First-principles data

With r2SCAN+D3(BJ)+SOC, we obtain for rhombohedral AcFBrI in R3m, #160 a formation energy from the elements of -3.12 eV atom⁻¹. Calculations on monoclinic AuCuS4 in P2/c, #13 with r2SCAN yield a formation energy from the elements of -0.12 eV atom⁻¹. With PBEsol, we obtain for tetragonal Pd9ZnBi2 in P4/mmm, #123 a formation energy from the elements of -0.30 eV atom⁻¹. With HSE06, we obtain for cubic KBaHgSb in F-43m, #216 a formation energy from the elements of -0.75 eV atom⁻¹.